Calculated properties

Q: What does r2SCAN+U give for Na2CuMnO4 (P2/m)?
A: The max. atomic-sphere spin moment m_s is 3.27 Bohr magnetons.